r2SCAN gives PtNi2Sc5 in I4/mcm, no. 140 a real part of the dielectric function at 633 nm of -1.9 and an ε_2 at 633 nm of 16.
r2SCAN predicts that CsCl-type RuHf has a real part of the dielectric function at 633 nm of 7.6 and an ε_2 at 633 nm of 25.
r2SCAN predicts that Co8NiS8 pentlandite has a real part of the dielectric function at 633 nm of 1.3 and an ε_2 at 633 nm of 24.
r2SCAN predicts that SnCo2Sc2 in Immm, no. 71 has a real part of the dielectric function at 633 nm of 2.9 and an ε_2 at 633 nm of 20.